Computed values

With r²SCAN+rVV10, we obtain for MgAl₂C₂(0001) with a NaHoS₂(0001) overlayer a work of separation (WoS) of 0.329 J m⁻², a shortest film–substrate distance of 2.83 Å and an interface dipole barrier of -0.804 eV.
Calculations on the cubic CdSe(100)/CuSbS₂(001) heterojunction with r²SCAN+rVV10 with HSE06 band edges yield an Ev(CdSe) - Ev(CuSbS₂) of -0.110 eV and an Ec(CdSe) - Ec(CuSbS₂) of -0.359 eV.